First-principles data

formula; symmetry; case; functional; remark; result; measured
silicon(IV) sulfide; -; (110) film, about 14 Å thick, with tellurium in place of the outermost sulfur; DFT (PBEsol); -; calculated smallest direct gap 1.673 eV; -
CdZn₂Te₃; P6₃mc; aluminum-for-zinc substitution (site 1 of 2), sublattice concentration 1/12; r2SCAN meta-GGA; -; "lattice constant a 4.445 Å; lattice constant c 21.80 Å; mean distance from the doped site to its 4 nearest neighbours 2.709 Å; change in volume per atom 1.144 %"; -
WMn(0 1 0) surface; Cmm2; t_film = 4.2 Å; DFT (PBEsol); -; "mean distance to the nearest neighbour 2.458 Å; distance between the film's outermost nuclei 2.267 Å; shortest distance between two atoms 2.348 Å"; -
Ti3MoN2; Imm2; -; optB86b-vdW; -; density of states within about 0.2 eV of the Fermi level 0.727 states/eV per atom; -
Cu₃Al₂(0 0 1) surface; C2/m; t_film = 4.3 Å; DFT (PBE); -; work function 4.42 eV; -
WN; P63mc; (10-10) surface, 5.1 Å film; DFT (PBE); -; "mean distance to the nearest neighbour 1.914 Å; distance between the film's outermost nuclei 3.468 Å; shortest distance between two atoms 1.914 Å"; -
α-quartz silicon(IV) oxide(0001) surface; P3₁21; t_film = 5.5 Å; DFT (PBE); -; calculated band gap 3.46 eV; bulk SiO2 (hexagonal, P3121): band gap 8.9 eV (direct)
ordered MoSe₀.₅Te₁.₅; Pmn2₁; -; rev-vdW-DF2; -; volume 24.4 Å³/atom; -
ordered HgSe₀.₁₂₅S₀.₁₂₅Te₀.₇₅; Amm2; -; PBE+D3(BJ); -; energy of mixing from Hg4STe3 and Hg4SeTe3 in the I-42m structure 0.852 meV/atom; -
MoSSe; P-3m1; sheet, 2 layers; r²SCAN+D3(BJ); doubtful; electron affinity 5.17 eV; -
CdHgZn2S4; P3m1; (11-20) surface, 7.9 Å film; DFT (PBEsol); -; ionization energy 5.97 eV; -
Ti₂CN; Pmmm; zirconium-for-titanium substitution (next to 6 N), Zr doping level: 16.7%; DFT (PBEsol); -; density of states within about 0.4 eV of the Fermi level 0.298 states/eV per atom; -